Computed values

compound & space group & system & theory & remark & result \\
\hline
amorphous HfO2 on monolayer WS2 & - & O dangling bond (backed by one Hf) with F in place of the O (charge 0; 1.5 Å into the amorphous HfO2 from the interface; nearest its centre are F at 0.0 Å, Hf at 1.9 Å and O at 2.9 Å) in a stack & PBEsol on HSE06+D3(BJ) geometries & atoms' shifts narrowly missed their lab check; one small model of the interface & initial-state S 2p binding-energy shift caused by the defect (one atom 3.2 Å from the defect's centre) 0.01 eV; initial-state O 1s binding-energy shift caused by the defect (one atom 3.5 Å from the defect's centre) 0.02 eV; initial-state Hf 4f binding-energy shift caused by the defect (one atom 3.6 Å from the defect's centre) -0.09 eV; initial-state S 2p binding-energy shift caused by the defect (mean over 2 atoms 3.8 Å from the defect's centre) -0.01 eV; initial-state Hf 4f binding-energy shift caused by the defect (one atom 3.9 Å from the defect's centre) -0.11 eV; initial-state Hf 4f binding-energy shift caused by the defect (one atom 4.0 Å from the defect's centre) 0.01 eV \\
magnesium cluster containing 5 atoms, supported on silver(111) & - & most favorable adsorption geometry found, cluster unreacted with the surface & r²SCAN+rVV10 & this method missed its lab check & binding energy per atom against isolated adatoms (positive if bound) 0.19 eV; energy to detach one atom as an isolated adatom 0.36 eV; energy per atom relative to the bulk metal 0.10 eV; binding energy per atom against free atoms (positive if bound) 1.72 eV; energy to split into adsorbed clusters of 3 and 2 atoms 0.43 eV \\
layered hexagonal (held flat) ZnO with Cd on 25% of the cation sites & - & clamped to the wurtzite phase's (0001) plane at +2% biaxial strain, one quasi-random Zn36Cd12O48 cell & HSE06 on r²SCAN+rVV10 geometries & this method missed its lab check & calculated band gap (counting any defect levels) 2.24 eV \\
4H-SiC & P63mc & Y on Si's site, 4H polytype, quasi-cubic (k) Si site, neutral, 1 unpaired electron, 1e20 defects/cm³, averaged over directions & HSE06 (partly with r²SCAN force constants) + T-matrix and Boltzmann transport & the same calculation in r2SCAN missed its lab check; leaves out scattering by the defect's spin or reorientation; rough, as its electronic state depends on the k-points & lattice thermal conductivity at 300 K (free paths limited by boundaries to 20 nm) 24.9 W/(m K); lattice thermal conductivity at 300 K (free paths limited by boundaries to 100 nm) 51.1 W/(m K); lattice thermal conductivity at 300 K (free paths limited by boundaries to 1000 nm) 78.4 W/(m K) \\
one In adatom at the A step of Ru(0001), the step with a square microfacet & - & - & transition-state theory on PBEsol & the same calculation in r2SCAN+rVV10 missed its lab check on barriers; only a scale, as the barrier is under 3 kT & rate per path of descending the step by a hop (400 °C) 5.7e+10 s⁻¹ \\
zincblende boron nitride & - & $\mathrm{V_{N}}$–$\mathrm{S_{N}}$ pair, charge +1, spin 1/2, about Cs symmetry, nucleus: S with 4 B at 1.79 to 1.87 Å, part of the defect, 2.95 Å from the atom with the most spin & r²SCAN on HSE06 geometries & a lower, rearranged state exists; the isotropic part lacks core polarization & isotropic ³³S hyperfine coupling a 7.90 MHz; axial ³³S hyperfine coupling b (A∥ = a + 2b) 1.90 MHz \\
amorphous mixed oxide of indium, gallium and zinc in the atomic proportions 3:2:1 & - & O atom (bonded to 1 In and 2 Ga; 2.64 Å from the defect) at interstitial H (charge -1; as H on metal; nearest metals In at 1.8 Å, In at 1.9 Å, Ga at 2.9 Å, Ga at 3.0 Å and Ga at 3.1 Å) & LAK on r²SCAN geometries & such values missed their lab check; a learned potential made the glass; usually not the lowest form at this charge; includes a lasting rearrangement of the glass & quadrupole coupling C_Q of ¹⁷O 5.87 MHz \\
m-hafnium(IV) oxide & - & $\mathrm{Nb_{Hf}}$–$\mathrm{C_{O}}$ pair, charge 0, spin 1/2, on the O site with 4 Hf at a mean 2.20 Å, about C1 symmetry, nucleus: Nb with 6 O at 1.95 to 2.30 Å and 1 C at 2.00 Å, part of the defect, 2.0 Å from the atom with the most spin & HSE06 & transition-metal guests' couplings missed their lab check; this charge is never the stable one & isotropic ⁹³Nb hyperfine coupling a -35.9 MHz; axial ⁹³Nb hyperfine coupling b (A∥ = a + 2b) 5.79 MHz \\